cyclo[C(C)CHCHCHCH] adsorbed on Rh(111) was studied in optB88-vdW//rev-vdW-DF2 (remark: the same calculation in rev-vdW-DF2 missed its lab check), where its formation energy w.r.t. CH4(g) + H2(g) equals 5.82 eV.
Within optB88-vdW//rev-vdW-DF2, Al(CH3CH(CH2)CH3)(EtCp) adsorbed on Al/Ir-terminated IrAl(110) (remark: the same calculation in rev-vdW-DF2 missed its lab check) is found to have a formation energy, ΔE_form, using solid Al, CH4 gas and H2 gas as references of 6.21 eV.
Within RPBE//rev-vdW-DF2, MoI on Mo(110) (remark: the same calculation in rev-vdW-DF2 missed its lab check; some starts fell apart, so it may be short-lived) is found to have a formation energy, ΔE_form, using solid Mo, HI gas and H2 gas as references of -0.97 eV.
HCO adsorbed on Ru(10-15) precovered with 0.6 cymene per nm² (1.69 nm² cell, cymene: p-cymene) was studied in r²SCAN+rVV10//rev-vdW-DF2 (remark: the same calculation in rev-vdW-DF2 missed its lab check on clean surfaces; the search may have missed a lower arrangement of the layer), where its formation energy referenced to gas-phase CH4, H2O and H2 equals 0.65 eV.
Within optB88-vdW//rev-vdW-DF2, CH3C(CH2)NC(CH3)NCCH3* on the Ni-terminated δ-Ni2Si(100) surface (axes b < a < c) (remark: the same calculation in rev-vdW-DF2 missed its lab check) is found to have a formation energy referenced to gas-phase CH4, NH3 and H2 of 6.44 eV.
Within r²SCAN, self-trapped holes (a peroxide at charge +2) in amorphous In-Ga-Zn oxide (In:Ga:Zn = 3:1:1) (on atoms within a few Å of an O site at the top of the valence band, originally bonded to Zn at 1.88 Å, Zn at 1.97 Å, In at 2.09 Å, Fermi level at the conduction band minimum, against the perfect film) (remark: a learned potential made the glass; not checked against measurements, and a related check on crystals missed; a single hole may be bound too weakly; one site in one model; the holes would rather be in the valence band) is found to have a defect formation energy, q = +1 of 1.35 eV.
Within RPBE//rev-vdW-DF2, surface-bound Al(CH3)Br on aluminum-terminated Al3Ti(110) (remark: the same calculation in rev-vdW-DF2 missed its lab check) is found to have a formation energy taking Al(s), HBr(g), CH4(g) and H2(g) as the reference states of -1.12 eV.
A neutral Ta vacancy in TaSi2 in P6222 was studied in optB86b-vdW on r²SCAN geometries (remark: not checked against measurements), where its E_f (bulk Ta reference) equals 3.09 eV.
interstitial O in amorphous In-Ga-Zn oxide (In:Ga:Zn = 2:3:1) (at a site where it rests at charge 0 as a peroxide ion, with O bonded to Ga at 1.94 Å, In at 2.12 Å, and O bonded to Ga at 2.00 Å, In at 2.61 Å, Fermi level at the conduction band minimum, against ½O2) was studied in HSE (remark: a learned potential made the glass; not checked against measurements, and a related check on crystals missed; a single hole may be bound too weakly; one site in one model; includes a lasting rearrangement of the glass), where its defect formation energy, q = -1 equals 0.03 eV.
Within HISS, an O2 molecule at an interstitial site in amorphous InGaZnO with an In:Ga:Zn ratio of 1:1:4 (for E_F at the CB minimum and a reservoir of O2 gas, at the edge of a void where it settles at charge 0 as triplet O2 with a 2.48 Å O–Zn bond, the remaining O having zero metal coordination) (remark: a learned potential made the glass; not checked against measurements, and a related check on crystals missed; without dispersion; one site in one model) is found to have a defect formation energy, q = 0 of 0.99 eV, a defect formation energy, q = -1 of -0.11 eV and a defect formation energy, q = -2 of -1.15 eV.
Within HSE, N on O's site in amorphous InGaZnO4 (at an O site originally bonded to Zn at 1.97 Å, Ga at 2.01 Å, In at 2.11 Å, In at 2.54 Å, Fermi level at the conduction band minimum, against ½N2 and ½O2) (remark: a learned potential made the glass; not checked against measurements, and a related check on crystals missed; one site in one model) is found to have a defect formation energy, q = +1 of 5.79 eV and a defect formation energy, q = -1 of 4.08 eV.
Within rev-vdW-DF2, AlH(CH3)2I on Al-terminated γ-TiAl(110) (remark: this method missed its lab check; an adsorbate has partly split; some starts fell apart, so it may be short-lived) is found to have a formation energy taking Al(s), CH4(g), HI(g) and H2(g) as the reference states of -1.22 eV.
Within RPBE//rev-vdW-DF2, CC(O)CHCO adsorbed on Co(0001) (remark: the same calculation in rev-vdW-DF2 missed its lab check) is found to have a formation energy referenced to gas-phase CH4, H2O and H2 of 8.24 eV.
Ni(CH2CHCH) on the Al/Ni-terminated (110) surface of NiAl at an initial Al(CH3) coverage of 6.4 nm⁻² (supercell area of 0.94 nm²) was studied in RPBE//rev-vdW-DF2 (remark: the same calculation in rev-vdW-DF2 missed its lab check on clean surfaces; the layer rearranges into a higher form than its reference, and a lower one may exist; an adsorbed state may be short-lived), where its formation energy, ΔE_form, using solid Ni, CH4 gas and H2 gas as references equals 5.95 eV and its weakening of adsorption relative to the clean surface (positive if weaker) equals 1.11 eV.
CH2C adsorbed on Ni/Si-terminated NiSi(111) was studied in RPBE//rev-vdW-DF2 (remark: the same calculation in rev-vdW-DF2 missed its lab check), where its formation energy w.r.t. CH4(g) + H2(g) equals 2.58 eV.
Ni monovacancy in a-Ni50Ta50 (site-averaged) was studied in RPBE on r²SCAN geometries (remark: not checked against measurements; a learned potential made the glass; only 2 sites gave a value; sites were chosen for an easy hop of the host's atom), where its Ni vacancy formation energy, bulk nickel reference equals 1.18 eV.
Within r²SCAN+rVV10//rev-vdW-DF2, Mo(OH)Cl2 adsorbed on the Mo/N-terminated (001) surface of β-Mo2N (remark: the same calculation in rev-vdW-DF2 missed its lab check; some starts fell apart, so it may be short-lived) is found to have a formation energy taking Mo(s), HCl(g), H2O(g) and H2(g) as the reference states of -4.27 eV.
Within HSE06 (relaxed in HSE06), (O2)_i in a-InZnO (In:Zn = 1:1) (averaged over sites bordering voids, Fermi level at the bottom of the conduction band, O2 gas as reference) (remark: a learned potential made the glass; not checked against measurements, and a related check on crystals missed; without dispersion) is found to have a defect formation energy, q = 0 of 1.58 eV, a defect formation energy, q = -1 of 0.92 eV and a defect formation energy, q = -2 of 0.59 eV.
CH3CO on Cu(111) was studied in rev-vdW-DF2 (remark: this method missed its lab check), where its formation energy referenced to gas-phase CH4, H2O and H2 equals 2.62 eV.
surface-bound CH3C(C)O on aluminum-terminated RuAl(100) was studied in rev-vdW-DF2 (remark: this method missed its lab check), where its formation energy referenced to gas-phase CH4, H2O and H2 equals 2.34 eV.
O interstitial defect in amorphous In2O3 (at a site where it rests at charge 0 as a peroxide ion, with O bonded to In at 2.13 Å, and O bonded to In at 2.11 Å, In at 2.17 Å, Fermi level at the conduction band minimum, against ½O2) was studied in HSE (remark: a learned potential made the glass; not checked against measurements, and a related check on crystals missed; one site in one model), where its defect formation energy, q = 0 equals 0.88 eV.
CCN adsorbed on Si-terminated MnP-type RhSi(011) (axes b < a < c) was studied in rev-vdW-DF2 (remark: this method missed its lab check), where its formation energy referenced to gas-phase CH4, NH3 and H2 equals 4.72 eV.
Within GGA-PBEsol, a vacancy on the bcc W(111) surface (ideal bulk-truncated surface) (remark: not checked against measurements; this ideal face wouldn't be stable in equilibrium) is found to have an E_f (relative to bulk) of 0.80 eV.
Within rev-vdW-DF2, surface-bound CH3CHCH on aluminum-terminated Al3Ta(110) (remark: this method missed its lab check) is found to have a formation energy w.r.t. CH4(g) + H2(g) of 2.60 eV.
Within HSE, F on O's site in amorphous In-Zn oxide (In:Zn = 2:1) (at an O site originally bonded to Zn at 1.87 Å, In at 2.04 Å, Zn at 2.05 Å, Fermi level at the conduction band minimum, against ½F2 and ½O2) (remark: a learned potential made the glass; not checked against measurements; one site in one model) is found to have a defect formation energy, q = +1 of -1.57 eV.
Ir(CH3C(O)CC(CH3)O)(CO)2 adsorbed on Ir(111) precovered with 5.6 CO per nm² (1.61 nm² cell) was studied in optB88-vdW//rev-vdW-DF2 (remark: the same calculation in rev-vdW-DF2 missed its lab check on clean surfaces), where its formation energy taking Ir(s), CH4(g), H2O(g) and H2(g) as the reference states equals 7.29 eV and its weakening of adsorption relative to the clean surface (positive if weaker) equals 0.53 eV.
Al(dmap) adsorbed on Al-terminated θ-CuAl2(001) precovered with 10.9 O per nm² (1.46 nm² cell, dmap: 1-dimethylamino-2-propoxide) was studied in r²SCAN+rVV10//rev-vdW-DF2 (remark: the same calculation in rev-vdW-DF2 missed its lab check on clean surfaces; the surface itself rearranges; the layer rearranges into a lower form than its reference; the layer has a lower arrangement that the search missed; may include a further rebuilding of the surface), where its E_form (ref. Al(s), CH4(g), H2O(g), NH3(g), H2(g)) equals 0.73 eV and its weakening of adsorption relative to the clean surface (positive if weaker) equals -2.09 eV.
Within RPBE//rev-vdW-DF2, MoH2Cp adsorbed on Si-terminated Mo5Si3(110) (remark: the same calculation in rev-vdW-DF2 missed its lab check) is found to have a formation energy, ΔE_form, using solid Mo, CH4 gas and H2 gas as references of 5.03 eV.
Ti(CH3CH(CH2)O)(CH3CH(CH3)O) adsorbed on Si/Ti-terminated C54-TiSi2(131) (axes a < b < c) was studied in RPBE//rev-vdW-DF2 (remark: the same calculation in rev-vdW-DF2 missed its lab check), where its formation energy taking Ti(s), CH4(g), H2O(g) and H2(g) as the reference states equals 2.17 eV.
amorphous indium gallium zinc oxide (In:Ga:Zn = 1:2:1 in atomic ratio) with interstitial oxygen (at a site where it rests at charge 0 as a peroxide ion, with O bonded to Ga at 1.91 Å, Zn at 1.94 Å, and O bonded to Ga at 1.87 Å, Fermi level at the conduction band minimum, against ½O2) was studied in HSE (remark: a learned potential made the glass; not checked against measurements, and a related check on crystals missed; a single hole may be bound too weakly; one site in one model), where its defect formation energy, q = -1 equals 0.08 eV.
Within HISS, fluorine incorporated in place of oxygen in an amorphous oxide of In, Ga and Zn in the atomic ratio 4:1:1 (parent site O, CN = 4: Zn 1.96 Å, In 2.09 Å, In 2.14 Å, In 2.20 Å, Fermi level: CBM, references: ½F2, ½O2) (remark: a learned potential made the glass; not checked against measurements; one site in one model) is found to have a defect formation energy, q = +1 of -0.92 eV.
interstitial O near the orthorhombic HfO2(100)/amorphous SiO2 interface (6.2 Å into the amorphous SiO2 from interface 2, bonded to 2 Si at charge 0, bonded to 2 Si at charge -2, Fermi level at the VBM of orthorhombic HfO2, against O2 molecules) was studied in HISS (remark: one site in one model; its depth differs with its charge; not checked against measurements), where its formation energy (q = -2) equals 8.96 eV.